Q: What does GGA-PBEsol give for beta-trisilicon tetranitride (uniaxial [0001] strain of +1.5%)?
A: The theoretical E_gap is 3.8 eV.
Measurements on unstrained Si3N4 (amorphous) find a band gap of 5.0 eV (stoichiometric).

Q: What does HSE06@PBE give for Sn₂S₃Se in P3m1 (+0.75% equibiaxial strain in (0001))?
A: The theoretical E_gap is 1.3 eV.

Q: What does HSE03 give for Y₄AlGaN₆ in Cm (keeping the In₄AlGaN₆ lattice)?
A: The theoretical E_gap is 2.7 eV.

Q: What does GGA-PBE give for LiBSiO₄ in I4̄?
A: The theoretical E_gap is 6.4 eV.

Task: estimate the GGA-PBE result for Si₂GeC in Cm (uniaxial [010] strain of +2%).
Answer: theoretical E_gap 0.0 eV

Task: estimate the vdW-DF-C09 result for InScAsI in P6̄m2.
Answer: theoretical E_gap 0.0 eV

Task: estimate the PBEsol+SOC result for Ga₆P₅As in P4̄m2 (uniaxial [100] strain of -1%).
Answer: theoretical E_gap 1.2 eV

Task: estimate the DFT-LDA result for a sheet of GeS (on the lattice of GeSe).
Answer: theoretical E_gap 1.5 eV